{"formula": "gas-phase reaction TaF5 + H2 → TaHF4 + HF", "xc": "ωB97M(2)//PBE0-D3(BJ)", "remark": "not checked against measurements", "ΔH(298 K) of reaction [kJ mol⁻¹]": 159.0}
{"formula": "gas-phase reaction Al(CH3)2Cp → AlCp + C2H6", "xc": "RPBE//PBE0-D3(BJ)", "remark": "not checked against measurements", "enthalpy change for the reaction at 298 K [kJ mol⁻¹]": 21.7}
{"formula": "the gas-phase reaction PtO2 → Pt + O2", "xc": "rev-vdW-DF2//PBE0-D3(BJ)", "remark": "not checked against measurements; spin-orbit coupling is treated only roughly; a ground state's spin is unsure", "enthalpy change for the reaction at 298 K [kJ mol⁻¹]": 394.0}
{"formula": "the gas-phase oxidative addition Ir(MeCp) + HCl → IrH(MeCp)Cl", "xc": "PW6B95-D3(BJ)//ωB97X-D3(BJ)", "remark": "the same calculation in ωB97M-V missed its lab check on transition metals' reaction enthalpies; strong spin-orbit coupling is left out", "molar reaction enthalpy Δ_rH at T = 298 K [kJ mol⁻¹]": -346.7}